Crystal; Case; Functional; Bader charge of the reacting Cu atom at the transition state [e]; Bader charge of the reacting C atom at the transition state [e]; Bader charge of the reacting F atom at the transition state [e]
clean Cu(110) slab; etch step CHF3(g) → CHF2 (on 2 Cu) + F (on 2 Cu) (CHF3 breaking its C-F bond), surface unit cell of 1.08 nm²; r2SCAN+rVV10; 0.22; 1.48; -0.68